PET-OMAD-S (machine-learned potential) predicts that Y6Zn4GaSn (C2/m) has a volume of 22.5 Å³ per atom.

PBEsol gives Y3Ru2Cu (P4/mmm) an elastic constant C33 of 148.4 GPa, an elastic constant C44 of 39.97 GPa, a Drude plasma energy (mean over directions) of 4.413 eV, a Drude plasma energy (along c) of 4.932 eV, a resistivity times mean free path, ρλ (mean over directions) of 14.84 10⁻¹⁶ Ω m² and a resistivity times mean free path, ρλ (in the basal plane) of 17.23 10⁻¹⁶ Ω m².